{"formula": "a 4-layer stack of H-MoTe2 in AbA BcB CbC BaB stacking", "case": "sites lettered from the bottom, anions in capitals", "xc": "HSE06 on r2SCAN+rVV10 geometries", "remark": "not checked against measurements", "mean electrostatic potential at the atomic positions in layer 2 referenced to that in layer 1 (bottom layer counted first) [mV]": -42.0, "mean electrostatic potential at the atomic positions in layer 3 referenced to that in layer 2 (bottom layer counted first) [mV]": -2.0, "mean electrostatic potential at the atomic positions in layer 4 referenced to that in layer 3 (bottom layer counted first) [mV]": -58.4}
{"formula": "hexagonal SiC (4H, P6₃mc) containing 7.6×10²⁰ As atoms/cm³ in place of 1.56% of the Si atoms", "case": "periodically repeated neutral dopants, k site coordinated by 4 C, r2SCAN lattice constants of the pristine host, site symmetry 3m, no SOC", "xc": "LAK on r2SCAN geometries", "remark": "not checked against measurements; another form is close in energy, and other methods may prefer it", "E_F − E_C [eV]": 0.268}
{"formula": "clean (110) surface of molybdenum", "case": "reaction PhCOOH → C7H5O2* + H* (by C-H scission; PhCOOH = benzoic acid), supercell area of 1.12 nm²", "xc": "optB88-vdW//r2SCAN+rVV10", "remark": "not checked against measurements", "reaction energy with the products still adsorbed, referenced to the separated reactants [eV]": -3.42}
{"formula": "gas-phase dissociative ionization e⁻ + Nb(O)Me3 → Nb(O)Me2⁺ + CH3 + 2 e⁻", "xc": "B2GP-PLYP-D3(BJ)//ωB97X-D3(BJ)", "remark": "not checked against measurements", "minimum energy thermochemically required for the reaction at 0 K [eV]": 10.33}
{"formula": "OH-terminated amorphous HfO2 (6.7 OH nm⁻²)", "case": "reaction ZrCl4 → ZrCl3* + Cl*, supercell area of 1.19 nm²", "xc": "r2SCAN+rVV10", "remark": "this method missed its lab check on barriers; includes a surface proton's move; one patch of a glass that a learned potential made", "E_a from the adsorbed state [eV]": 0.94}
{"formula": "acetylacetone (enol) adsorbed on α-cristobalite SiO2(101) with 4.9 Si-CH3 per nm²", "case": "not dissociated, surface concentration 0.61E14 cm-2", "xc": "r2SCAN+rVV10", "remark": "at best metastable, as a reacted form is lower in r2SCAN+rVV10", "d_min(C_ads···H_surf), nonbonded [Å]": 2.58, "largest change in O-H bond length on adsorption [Å]": -0.012}
{"formula": "Si(100)-(2×1), with one OH and one H on each dimer, and every OH on the same side of the row, after replacing 3.4 OH per nm² by F", "case": "removal of one surface atom as SiF(g), 1.18 nm² cell", "xc": "RPBE//r2SCAN+rVV10", "remark": "not checked against measurements; an upper bound", "lowest removal energy found among the sites, with any ligands supplied by the surface [eV]": 5.31}
{"formula": "silicon-doped tetragonal ZrO2 (P42/nmc) at 6.25% cation substitution, dopants stacked in consecutive adjacent cation planes normal to the polar structure's c axis", "case": "no external stress, supercell composition Zr30Si2O64", "xc": "PBEsol", "remark": "the same calculation in r2SCAN+rVV10 missed its lab check", "energy relative to the polar orthorhombic Pca2_1 phase [meV per formula unit]": -56.0}